Crystal  Method  Remark  Result
the (32-51) twin boundary in hcp Zr  DFT-r2SCAN  not checked against measurements; r2SCAN puts another bulk phase lower; may depend on the cell's size  W_sep referenced to bulk-cut surfaces after relaxation 2.94 J m-2
the reaction AlH(CH3)2Cl* + NiCl* → AlH(CH3)Cl* + Ni(CH3)Cl* on Al-terminated Ni2Al3(10-11)  r2SCAN+rVV10//rev-vdW-DF2  the same calculation in rev-vdW-DF2 missed its lab check  E_act vs. separately adsorbed reactants 0.71 eV